| Formula | Symmetry | Functional | Remark | Result |
|---|---|---|---|---|
| ZrAl₂S₅ | P2₁/m, #11 | r2SCAN+rVV10 | - | crystal density 2.88 g/cc; energy relative to competing phases 67 meV atom⁻¹; E_coh 5.00 eV per atom |
| CuPd₂Co | P-6m2, #187 | r2SCAN | - | calculated VBM–CBM gap 0.00 eV |
| HgLiNaGe(10-1) surface | P-1, #2 | r2SCAN+rVV10 | - | surface energy per unit area 0.44 J/m^2 |
| GaMoO3 | P63/mmc | r2SCAN+U | - | heat of formation -2.06 eV per atom |
| Ta5Ge | C2/m | r2SCAN | - | crystal density 15.40 g/cc; energy relative to competing phases 187 meV atom⁻¹; E_coh 7.31 eV per atom; DOS at E_F 0.73 per eV per atom |
| ZnCu₃MgSi | R3m, #160 | r2SCAN | - | bulk modulus 122 GPa |
| Mg₃YN₃ | R-3, #148 | r2SCAN | - | V/N 13.4 Å^3/atom |
| SmCr2Si2 | I4/mmm | PBEsol | - | bulk modulus 122 GPa |
| Zn₃CrP₄ | P-1, #2 | r2SCAN+rVV10 | - | heat of formation -0.10 eV per atom |
| Ba3Nb2O7 | I4/mmm | r2SCAN | - | net spin moment 0.00 μB per atom |
| CaAgCuCl4 | P21/c | r2SCAN | - | calculated VBM–CBM gap 2.35 eV |
| TiScN₂ | R-3m, #166 | r2SCAN, quasi-harmonic to first order | - | mean linear thermal expansion coefficient at 300 K from r2SCAN 7.4 10⁻⁶/K; r2SCAN average linear TEC in the range 300–1000 K 9.0 10⁻⁶/K; average Grüneisen parameter at 300 K (r2SCAN) 1.82; α_V B_T (300 K, r²SCAN) 5.45 MPa/K |
| Ni₂NbAs₃ | Pmc2₁, #26 | r2SCAN+rVV10 | - | crystal density 8.10 g/cc; energy relative to competing phases 28 meV atom⁻¹; E_coh 4.75 eV per atom; DOS at E_F 0.38 per eV per atom |
| BiMn₂Sb | Pnma, #62 | r2SCAN | - | net spin moment 1.93 μB per atom |
| V₂Fe₃O₈ | Cmc2₁, #36 | HSE06 | - | calculated smallest direct band-gap energy E_g,dir 2.01 eV; crystal density 4.79 g/cc; energy relative to competing phases 28 meV atom⁻¹ |
| BeBaB₄O₈ | P2₁, #4 | r2SCAN | - | heat of formation -2.79 eV per atom |
| iron tetrafluoride | P2₁2₁2, #18 | r2SCAN | - | V/N 12.2 Å^3/atom |
| Al₆Ge | P2₁/m, #11 | r2SCAN | - | heat of formation 0.03 eV per atom |
| ZrFe₂Ag₂O₅ | P6₃/mmc, #194 | r2SCAN+U | the magnetic order is undecided | net spin moment 0.00 μB per atom |
| Li3FeN2 | Pmna | r2SCAN | - | heat of formation -0.54 eV per atom |
| CaTa3O6 | Immm | r2SCANh | - | heat of formation -2.96 eV per atom |
| C6H2O2N4Se9S2 | C2 | HSE06+D3 | - | calculated VBM–CBM gap 2.20 eV |
| Pd₅Co₄W | Cmmm, #65 | r2SCAN | - | shear modulus 71 GPa; elastic modulus (E) 191 GPa |
| HgCuPCl | C2/m, #12 | r2SCAN+rVV10 | - | heat of formation -0.35 eV per atom |